{"formula": "tetragonal LiAgSe", "sg": "P4/nmm, No. 129", "case": "+1% equibiaxial strain in (001)", "xc": "PBE", "volume [Å³ per atom]": 18.6}
{"formula": "CrNbSe4", "case": "sheet, +2.4% biaxial strain in its plane", "xc": "PW91", "average DOS within approximately ±0.2 eV of the Fermi level [states/eV per atom]": 0.246, "spin polarisation in the vicinity of the Fermi level [%]": 37.74, "max. atomic spin moment ms [μ_B]": 2.586, "E_strain [meV atom⁻¹]": 6.610, "average in-plane stress σ2D (+ tensile, − compressive) [N/m]": 1.197}
{"formula": "cubic PdNiSi", "sg": "F-43m, No. 216", "xc": "PBE", "E_form [eV/atom]": -0.16}
{"formula": "WMoO6", "sg": "P4mm", "case": "+0.75% biaxial strain in the (001) plane", "xc": "HSE06@PBE", "calculated Eg (direct) [eV]": 1.773}
{"formula": "RbScH4", "sg": "I-4m2", "xc": "MACE-MPA-0+D3(BJ) (machine-learned potential)", "volume [Å³ per atom]": 15.7}
{"formula": "monoclinic PdRuNi2Ge2Si2", "sg": "Pm, No. 6", "case": "under an applied pressure of 20 GPa", "xc": "PBE", "longest Ni–neighbour distance in the first coordination sphere [Å]": 2.414, "ΔV/V0 [%]": -9.593}
{"formula": "rhombohedral AgAl", "sg": "R-3m, No. 166", "xc": "EAM (force field)", "remark": "doubtful: it relaxed to a cell whose proportions differ from the given one's by over 8%", "volume [Å³ per atom]": 16.6}
{"formula": "LiAgB2Si2", "sg": "P-3m1", "case": "on the lattice of LiCuB2Si2", "xc": "PBE", "average DOS within approximately ±0.2 eV of the Fermi level [states/eV per atom]": 0.139}